- Sc3Ru2Ga (P4/mmm), (110) surface, 9.1 Å film: r2SCAN workfunction 4.04 eV